Simulation summary

- Ca4Mg3H14 [P-62m]: r2SCAN meta-GGA theoretical least direct gap 3.79 eV
- Ag2Te2Se [No. 12]: r2SCAN+rVV10 elastic constant (C44) 7.8 GPa, elastic constant (C55) 7.7 GPa, elastic constant (C66) 4.4 GPa, elastic constant (C15) 1.7 GPa, elastic constant (C25) -2.4 GPa, elastic constant (C35) -1.2 GPa
- Hf3Zn2Al4 [No. 12]: r2SCAN meta-GGA elastic constant (C46) 9.1 GPa
- ThAg2 [No. 191]: r2SCAN meta-GGA states at the Fermi level 0.46 per eV per atom
- Sc4RhPdCu2 [No. 166]: r2SCAN meta-GGA field gradient Vzz (Rh) 0.86 ×10²¹ V/m², field gradient's asymmetry (Rh) 0.00, field gradient Vzz (Cu) -0.12 ×10²¹ V/m², field gradient's asymmetry (Cu) 0.00, quadrupole coupling size (Cu) 0.641 MHz, highest NQR line (Cu) 0.320 MHz
- ZnSiF6 [No. 148]: r2SCAN meta-GGA electron density of states mass 0.57 m_e, effective density of conduction states at 300 K 1.1e+19 per cm³, hole mass 4.9 m_e, hole density of states mass 12 m_e, effective density of valence states at 300 K 9.8e+20 per cm³, distance to the next valence band 0.05 eV
- ZnHfTeO6 [No. 163]: r2SCAN meta-GGA energy above hull 149 meV/atom, cohesive energy 5.01 eV/atom, density 7.28 g/cm³, formation energy with spin-orbit coupling -1.983 eV/atom
- MgMnNi2C [No. 123]: r2SCAN+SOC magnetic anisotropy constant -1.22 MJ/m³, magnetic anisotropy energy -0.43 meV per magnetic atom
- YScMg [Cmcm]: r2SCAN meta-GGA elastic constant (C11) 66.9 GPa, elastic constant (C12) 45.4 GPa, elastic constant (C13) 30.8 GPa, elastic constant (C22) 86.1 GPa, elastic constant (C23) 7.3 GPa, elastic constant (C33) 103 GPa
- ZrPd5Zn [No. 123]: r2SCAN meta-GGA resistivity times mean free path along worst axis 17.1 ×10⁻¹⁶ Ω m²
- Hg2Cd3SeS4 [I-4m2]: r2SCAN+rVV10 electron mass (in the ab plane) 0.084 m_e, electron mass (along c) 0.099 m_e
- LiCuCdF6 [No. 163]: HSE06 hybrid DFT theoretical band gap 3.78 eV
- Ba3Zn4Si2 [No. 12]: r2SCAN meta-GGA elastic constant (C44) 27.0 GPa, elastic constant (C55) 20.0 GPa, elastic constant (C66) 26.7 GPa, elastic constant (C15) -3.6 GPa, elastic constant (C25) 3.9 GPa, elastic constant (C35) -1.0 GPa
- SrZnIn2Sn [No. 107]: r2SCAN meta-GGA energy of formation -0.40 eV/atom
- YPu2F8 [No. 12]: r2SCAN+U sizes of spin moments (with spin-orbit coupling, Pu) 4.63 μB, net spin moment (with spin-orbit coupling) 10.73 μB per formula unit
- Ba2CuF7 [No. 15]: r2SCAN meta-GGA elastic constant (C44) 19.6 GPa, elastic constant (C55) 16.2 GPa, elastic constant (C66) 29.0 GPa, elastic constant (C15) 8.5 GPa, elastic constant (C25) -0.6 GPa, elastic constant (C35) -7.6 GPa